DFT results

Q: What does harmonic transition-state theory on r²SCAN+rVV10//rev-vdW-DF2 give for the reaction Si3H8* → SiH3SiH2* + SiH3* on Si-terminated CoSi2(111) precovered with 2.7 Me-amd per nm² (1.49 nm² cell, Me-amd: N,N'-dimethylacetamidinate) (remark: the same calculation in rev-vdW-DF2 missed its lab check on clean surfaces' barriers; the layer has a lower arrangement that the search missed; the barrier may be too high, as the path starts above the reactants' lowest state; the layer rearranges into a higher form than its reference, and a lower one may exist)?
A: The log10(kf/s⁻¹) at 200 °C is -0.1, the log10(kf/s⁻¹) at 300 °C is 1.9, the log10(kf/s⁻¹) at 400 °C is 3.4 and the log10(reaction probability per collision from the gas) at 300 °C, site blocking by the layer ignored is -10.7.